Calculated properties

Crystal	Space group	System	Method	Total spin moment per cell [μ_B]	Largest local spin magnetic moment μ_spin [μ_B]
orthorhombic CaGe2O5	-	point defect Cu(Ge) (5-fold site), 1 of 8 replaced	rVV10+U	1.001	0.525
rhombohedral PtN2O2	#166	point defect Ag(Pt), 1 of 7 replaced	r2SCAN+rVV10	3	0.700
tetragonal Ba3InSe4Cl	#140	point defect Li(i)^0, 36-atom simulation cell	r2SCAN+D4	1	0.171
zinc-blende CdS	F-43m	Ni substituting for Cd, 1 in 16	r2SCAN	1.998	1.359